Computed values

Q: What does PET-OMat-S (machine-learned potential) give for a neutral missing sodium atom (site 2 of 2) in Na<sub>3</sub>BrI<sub>2</sub> in Immm (30 atoms per supercell, pure elements as reference)?
A: The formation energy is 2.61 eV.

Q: What does r²SCAN+D3(BJ)-ATM give for gallium-site germanium (site 3 of 5) in Ga<sub>5</sub>Al<sub>2</sub>P<sub>3</sub>Sb<sub>4</sub> in Cm (substituted fraction x = 1/15) (remark: doubtful)?
A: The net spin moment of the cell is 0.375 μB and the largest spin moment on one atom is 0.046 μB.

In the lab, CdSe (P63mc) shows a Poisson's ratio of 0.37.
Q: What does GAM give for CdSe in P42/mnm?
A: The elastic constant C44 is 11.00 GPa and the Poisson's ratio (Hill average) is 0.351.

Task: estimate the r2SCAN meta-GGA result for CaY<sub>2</sub>Au<sub>2</sub>AgIn<sub>3</sub> in Imm2.
Answer: elastic Debye temperature 226.8 K

Q: What does r2SCAN meta-GGA give for a neutral zinc self-interstitial in Y<sub>3</sub>Zn in P4/mmm (supercell size: 32 atoms)?
A: The largest shift of a host atom is 0.265 Å.

Q: What does HSEsol give for phosphorus-site carbon in Na<sub>3</sub>Sr<sub>3</sub>P<sub>2</sub>Sb in P31m (substituted fraction x = 1/6) (remark: doubtful)?
A: The calculated widest gap near the Fermi level is 1.111 eV and the calculated gap between filled and empty levels is 1.111 eV.

Task: estimate the r2SCAN meta-GGA result for nickel-site cobalt in Ni<sub>2</sub>GaO<sub>4</sub> in I4<sub>1</sub>/amd (substituted fraction x = 1/8) (remark: doubtful).
Answer: density of states within about 0.4 eV of the Fermi level 0.356 states/eV per atom, spin polarisation near the Fermi level 87.03 %, net spin moment of the cell 11 μB and largest spin moment on one atom 1.463 μB

Task: estimate the PBEsol+SOC result for the (0 1 0) surface of MoCr in Cmmm (6.4-Å-thick slab) (remark: doubtful).
Answer: work function 4.78 eV